First-principles data

Within SCAN, HfWRuC in #187 (same cell size and shape as TiWRuC) is found to have an electronic density of states near the Fermi level (within about 0.2 eV) of 0.384 states/eV per atom. PtRhSi in #216 was studied in HSE06, where its electronic density of states near the Fermi level (within about 0.2 eV) equals 0.263 states/eV per atom, its avg. Fermi velocity vF equals 11.05 10⁵ m/s, its G_VRH equals 85.76 GPa, its modulus of elasticity (Hill average) equals 229.7 GPa, its elastic stiffness constant C11 equals 456.2 GPa and its elastic stiffness constant C12 equals 128.9 GPa. WTa2Al in #131 was studied in r2SCAN+SOC, where its electronic density of states near the Fermi level (within about 0.2 eV) equals 1.087 states/eV per atom. Within LDA, rock salt scandium monoselenide ((001) in-plane biaxial strain of +1%) is found to have an electronic density of states near the Fermi level (within about 0.2 eV) of 0.593 states/eV per atom, an avg. Fermi velocity vF of 6.631 10⁵ m/s, a strain energy of 2.915 meV per atom and an average in-plane stress (σxx + σyy)/2 (tensile > 0) of 2.514 GPa. Within HSE06, NiSn2 in Pnnm (remark: doubtful: it relaxed to a cell whose proportions differ from the given one's by over 8%) is found to have an electronic density of states near the Fermi level (within about 0.2 eV) of 0.316 states/eV per atom. Within r2SCAN+rVV10, PbTe2 in #140 is found to have an electronic density of states near the Fermi level (within about 0.2 eV) of 0.061 states/eV per atom. Within OFR2, CoNiCuAl2 in #156 is found to have an electronic density of states near the Fermi level (within about 0.2 eV) of 0.565 states/eV per atom. LaPtSn3 in I4mm was studied in N12, where its electronic density of states near the Fermi level (within about 0.2 eV) equals 0.344 states/eV per atom. Within r2SCAN+rVV10, MgAl5 in #187 is found to have an electronic density of states near the Fermi level (within about 0.2 eV) of 0.385 states/eV per atom. Within MS-PBEl, RhAsO4 in #65 is found to have an electronic density of states near the Fermi level (within about 0.2 eV) of 0.122 states/eV per atom. Within PBEsol, YZnSn2 in P4/nmm (+0.5% biaxial strain in the (001) plane) is found to have an electronic density of states near the Fermi level (within about 0.2 eV) of 0.415 states/eV per atom, a strain energy of 0.435 meV per atom and an average in-plane stress (σxx + σyy)/2 (tensile > 0) of 0.655 GPa. Rh2PtIn in I4/mmm was studied in HSE06, where its electronic density of states near the Fermi level (within about 0.2 eV) equals 0.962 states/eV per atom and its avg. Fermi velocity vF equals 2.963 10⁵ m/s. Within HSE06, AgCu in #123 is found to have an electronic density of states near the Fermi level (within about 0.2 eV) of 0.219 states/eV per atom, an avg. Fermi velocity vF of 12.61 10⁵ m/s, a G_VRH of 36.14 GPa, a modulus of elasticity (Hill average) of 97.08 GPa, an elastic stiffness constant C11 of 179.6 GPa and an elastic stiffness constant C12 of 53.35 GPa. Within PBEsol, Cu4MnSe4 in #121 is found to have an electronic density of states near the Fermi level (within about 0.2 eV) of 0.349 states/eV per atom, a near-EF spin polarization of 92.04 %, a G_VRH of 27.18 GPa, a modulus of elasticity (Hill average) of 72.77 GPa, an elastic stiffness constant C11 of 100.8 GPa and an elastic stiffness constant C12 of 58.55 GPa. Ti2PdPtZn2In2 in #115 was studied in PBEsol+SOC, where its electronic density of states near the Fermi level (within about 0.2 eV) equals 0.526 states/eV per atom. CaAgZnSi2 in #119 (+3% biaxial (001) strain at constant perpendicular cell length) was studied in MS2, where its electronic density of states near the Fermi level (within about 0.2 eV) equals 0.214 states/eV per atom.